With rev-vdW-DF2, we obtain for SiCl2F adsorbed on CoSi2(110) exposing both Co and Si atoms (remark: this method missed its lab check) a formation energy (against HF(g), SiH4(g), HCl(g) and H2(g)) of -3.84 eV. With PBE0-D3(BJ)//ωB97X-D3(BJ), we obtain for the gas-phase reaction Sn(CH3O)2(CH3)2 + CH3OH → Sn(CH3O)3(CH3) + CH4 a reaction enthalpy at 298 K of -38.8 kJ/mol. Calculations on interstitial hydrogen in amorphous SnO2 (156-atom supercell, sample 3) with HISS (remark: a learned potential made the glass; the activation energy is too high, to judge by measurements on In-Ga-Zn oxides) yield a long-range migration barrier from the deepest site (charge +1) of 1.34 eV. With HSE06 on r2SCAN geometries, we obtain for a Ga atom (bonded to 4 O; 3.30 Å from the defect) at interstitial H (charge -1; as H on metal; nearest metals Ga at 1.6 Å, Ga at 2.3 Å, Ga at 2.4 Å, Ga at 2.9 Å and In at 3.2 Å) in amorphous In-Ga-O with In:Ga = 1:5 (remark: such values missed their lab check; a learned potential made the glass; usually not the lowest form at this charge) a quadrupole coupling C_Q of ⁷¹Ga of 15.7 MHz. Calculations on the Rh(110) slab with a single Sc-for-Rh substitution at 4.0 Å depth with RPBE on rescaled rev-vdW-DF2 geometries (remark: the same calculation in rev-vdW-DF2 missed its lab check on pure metals) yield a substitution energy (Sc taken from solid Sc, Rh returned to solid Rh) of -2.14 eV. Calculations on scission of SiH3N(CH3)2* into N(CH3)2* and SiH3* on Si-terminated MoSi2 (112) in its tetragonal form, precovered with 1.8 C6H6 per nm² (surface cell area 1.65 nm²) with RPBE//rev-vdW-DF2 (remark: the barrier may be too high, as the path starts above the reactants' lowest state; the surface itself rearranges; the clean surface's cell may differ in width) yield an energy of the transition state less that on the clean surface, both relative to the gas of 1.59 eV. Calculations on the ligand-exchange pathway from SiH3OCH3 + BH3 to SiH4 + BH2OCH3 in the gas phase with CCSD(T)//ωB97X-D3(BJ) (remark: not checked against measurements) yield a reaction enthalpy at 298 K of -69.7 kJ/mol. Calculations on an interstitial H atom near the interface of a GeO2 layer on Ge(110) (d = 1.3 Å from interface 2 into a-GeO2, bonding: 1 O (q = +1), 1 O (q = -1)) with HISS (remark: one site in one model; shallow levels aren't counted) yield a stable charge across the gap of Ge of 1 e. With RPBE on rescaled rev-vdW-DF2 geometries, we obtain for the Ti5Si3(0001) slab with one S atom substituted at the Si site 2.6 Å below its Si/Ti-terminated surface (remark: the same calculation in rev-vdW-DF2 missed its lab check on pure metals) a substitution energy (S taken from gaseous H2S minus H2, Si returned to solid Si) of -0.10 eV. Calculations on Sc on Si's site next to interstitial O in 4H-SiC (space group P63mc) (4H polytype, charge +1, spin 1, on the quasi-cubic site of Si, about C1 symmetry, nucleus: Si with 4 C at 1.85 to 1.88 Å, 3.76 Å from the atom with the most spin) with hybrid DFT (HSE06) (remark: the ground state is unsure; the isotropic part lacks core polarization) yield an isotropic ²⁹Si hyperfine coupling a of 13.2 MHz and an axial ²⁹Si hyperfine coupling b (A∥ = a + 2b) of -0.53 MHz. Calculations on the gas-phase oxidative addition of CH4 to Ir(Me-amd)(CO) to give IrH(Me-amd)(CH3)(CO) (Me-amd: N,N'-dimethylacetamidinate) with transition-state theory with Eckart tunneling on ωB97M-V//ωB97X-D3(BJ) (remark: this method missed its lab check on rates; in ωB97M-V at 300 °C it's limited by collisions, so only an upper bound; overstated, as the saddle lies below the reactants; may be far slower at low pressure) yield a log10 of the rate constant in cm³ molecule⁻¹ s⁻¹ (100 °C, high-pressure limit) of -9.2, a log10 of the rate constant in cm³ molecule⁻¹ s⁻¹ (200 °C, high-pressure limit) of -9.2, a log10 of the rate constant in cm³ molecule⁻¹ s⁻¹ (300 °C, high-pressure limit) of -9.2 and a log10 of the rate constant in cm³ molecule⁻¹ s⁻¹ (400 °C, high-pressure limit) of -9.2. With r2SCAN on HSE06 geometries, we obtain for Hf-site La adjacent to Si-site P in zircon-type hafnium silicate (charge -1, spin 1/2, about C1 symmetry, nucleus: O with 1 P at 1.67 Å and 2 Hf at 2.07 to 2.21 Å, 1.67 Å from the atom with the most spin) (remark: this charge is never the stable one; in a test radical the isotropic part was over 25% off the all-electron value) an isotropic ¹⁷O hyperfine coupling a of -140 MHz and an axial ¹⁷O hyperfine coupling b (A∥ = a + 2b) of -26.4 MHz.